Formula; Symmetry; Case; experiment; Method; Remark; Result
GeSe2; -; sheet, +3.2% biaxial strain in its plane; -; DFT-PBE; -; "strain energy 16.92 meV atom⁻¹; mean in-plane 2D stress (positive = tensile) 2.422 N/m"
VC; P6_3/mmc; -; VC (NaCl type, Fm-3m): band gap = 0 eV (a metal, no gap); rev-vdW-DF2; -; calculated energy band gap 0.00 eV
Al2NP; P-4m2; with the lattice vectors of Ga2NP; -; r2SCAN+SOC; doubtful; average DOS within approximately ±0.2 eV of the Fermi level 0.048 states/eV per atom
CdZnTe2; R3m; -; -; PET-MAD-S 1.6 (machine-learned potential); -; cell volume per atom 31.8 Å³/atom
KScSTe; R3m; -; -; PET-OMat-S (machine-learned potential); -; cell volume per atom 27.8 Å³/atom
SnWO5; Pmc21; +2% uniaxial strain along [001]; -; DFT-r2SCAN; -; "cell length a 3.437 Å; cell parameter along the b axis 11.78 Å; unit-cell edge length c 5.544 Å; density 5.662 g/cm³; average nearest-neighbor distance 1.844 Å; shortest O–X distance (X in the first shell) 1.706 Å"
Fe2HfO4; Fd-3m; -; -; DFT (LDA); -; "average DOS within approximately ±0.4 eV of the Fermi level 0.589 states/eV per atom; spin polarisation of the electronic states near the Fermi level -99.73 %; highest spin magnetic moment among all atomic sites 3.547 μB"
Mg2GeSiO6; R3; -; -; PBE0@PBE; -; calculated energy band gap 7.47 eV
Ag2Au2TeSe; Amm2; -; -; DFT-PBEsol; doubtful: it includes the strain energy of another functional's geometry; ΔHf 0.11 eV atom⁻¹
K2TaNbO6; C2; -; -; SevenNet-l3i5 (machine-learned potential); -; cell volume per atom 16.5 Å³/atom
ScCuOTe; Pmm2; ε_biax = +1% in the (001) plane; -; DFT-PBEsol; -; lowest ω_opt(Γ) (< 0 if imaginary) 59.89 cm⁻¹
NbCoCu; Imma; ε_biax = -1.6% in the (001) plane; -; DFT-r2SCAN; -; "average DOS within approximately ±0.2 eV of the Fermi level 0.931 states/eV per atom; spin polarisation of the electronic states near the Fermi level 11.61 %; highest spin magnetic moment among all atomic sites 1.405 μB"